{"compound": "Mn2Sb", "space_group": "P4/nmm", "lab value": "saturation moment per atom = 0.633 μB", "method": "GGA-PBEsol", "remark": "not the ground state", "magnetic moment [μB per atom]": 1.65}